r2SCAN meta-GGA run on hcp Cd in No. 194, Ga_Cd center, 1 in 36 (remark: doubtful: it includes the strain energy of another functional's geometry) finished: substitution energy E_sub = 0.41 eV